Computed values

AsSe$_2$ [C2] by perturbation theory (r²SCAN) → high-frequency dielectric constant ε$_∞$ used in the AMSET calculation 10.1
Ag2CdSiSe4 [I-42m] by Boltzmann equation in r²SCAN → mean relative phonon linewidth at room temperature (BTE, r2SCAN) 8.00 %